First-principles data

CCSD(T)//ωB97X-D3(BJ) gives dissociative electron attachment to gas-phase VOBr3 yielding O⁻ and VBr3 (remark: not checked against measurements; some of this molecule's thresholds have a large triples correction) an Eth (thermochemical, 0 K) of 4.71 eV.
optB86b-vdW on r²SCAN geometries predicts that substitutional Mn on the Al site (MnAl) in CuAl2 (I4/mcm) (element-rich limits at μi = μi(pure element) or where a vacancy formation energy reaches zero, other compounds neglected) (remark: not checked against measurements) has a Mn impurity formation energy in the Cu-rich limit, referenced to bulk Mn of 0.44 eV and a Mn impurity formation energy in the Al-rich limit, referenced to bulk Mn of 0.67 eV.
r²SCAN predicts that substitutional Y on the Si site (YSi) in 4H-SiC (4H structure, k site of the Si sublattice, defect charge -1) has an Y self-force constant along the softest principal axis of 19.7 eV/Å², an on-site IFC of Y (intermediate axis) of 22.7 eV/Å² and an on-site force constant of Y along the stiffest direction of 22.7 eV/Å².
LDA gives Ba2TiO4 in the Ruddlesden-Popper structure (I4/mmm phase, (001) film, biaxial strain of 0%) (remark: not checked against measurements) an elastic strain energy relative to the stress-free state of 0.0 meV per formula unit and a mean of the two in-plane principal stresses (tension taken as positive) of 0.0 GPa.
BEEF-vdW on rescaled rev-vdW-DF2 geometries gives O diffusion into the Cu(111) surface (2.0 O/nm², most stable site at depth ≤ 2.15 Å → most stable site at 2.15–4.3 Å depth) an Ea (overall, without ZPE) of 1.04 eV.
r²SCAN-D4//ωB97X-D3(BJ) gives the gas-phase ion-pair formation e⁻ + Ir(EtCp)(cod) → Ir(EtCp)⁻ + cod⁺ + e⁻ (cod: 1,5-cyclooctadiene) (remark: not checked against measurements) an Eth (thermochemical, 0 K) of 12.35 eV.
r²SCAN + Landauer transport predicts that the Σ37 (750)[001] symmetric tilt grain boundary in bcc W (remark: this method missed its lab check) has a resistance-area product of 1.33 fΩ m², a ⟨R⟩, average electron reflection probability of 52.2 % and a Landauer conductance per unit area of 0.3935 ×10¹⁵ S/m².
HSE06 on r²SCAN geometries gives an O atom (bonded to 4 In; to 3 In without the defect; 3.36 Å from the defect) at an O vacancy (charge +2; the missing O was bonded to 3 In and 1 Ga; nearest metals Ga at 2.1 Å, In at 2.2 Å, In at 2.6 Å, In at 2.6 Å and Ga at 3.3 Å) in In-Ga-O in the amorphous phase (In:Ga at. ratio 2:1) (remark: such values missed their lab check; a learned potential made the glass) a ¹⁷O NMR quadrupolar coupling parameter C_Q of -1.78 MHz.
HSE06 ΔSCF on r²SCAN+rVV10 geometries predicts that a surface Mg atom (bonded to 5 O, and to O of the adsorbate; 0.1 Å above the adsorbate-free surface's top heavy atom; one of 2 alike) beside reacted HCOOH (split into CHO2 (on Mg) and H (on O)) on bare MgO(100) (coverage 0.71 per nm²) (remark: other products may be lower) has a ΔBE(Mg 2p3/2) vs. the substrate peak of 0.75 eV.
r²SCAN gives the Σ3 (111)[1-10] symmetric tilt CSL boundary in CsCl-type RuAl with Al substituted by Co (area per solute atom of 0.62 nm²) (remark: not checked against measurements) a solute binding energy at the most stable site relative to a substitutional site in bulk RuAl, negative if bound of -0.19 eV.
r²SCAN+rVV10 predicts that (3-aminopropyl)triethoxysilane adsorbed on bare α-MoO3(010) (adsorbed without dissociation, 0.77/nm²) has a deformation energy of the surface of 1.63 eV, an energy cost of distorting the adsorbate from its free geometry to its adsorbed geometry of 0.11 eV, an interaction energy between the deformed adsorbate and the deformed surface of -2.63 eV and a nonlocal correlation contribution to the adsorption energy (dispersion) of -0.57 eV.
r²SCAN with HSE06 band edges predicts that a N interstitial defect (N_i) in hexagonal La2O3 (remark: a lower state may be missing; r2SCAN misplaces the host's 4f levels; the host's gap may be too narrow) has a triple donor level (3+/2+) above Ev of 1.13 eV, a triple donor level (3+/2+) below Ec of 4.15 eV, a double donor level (2+/+) above Ev of 1.61 eV, a double donor level (2+/+) below Ec of 3.68 eV, a donor level (+/0) above Ev of 2.18 eV and a donor ionization energy (+/0) of 3.10 eV.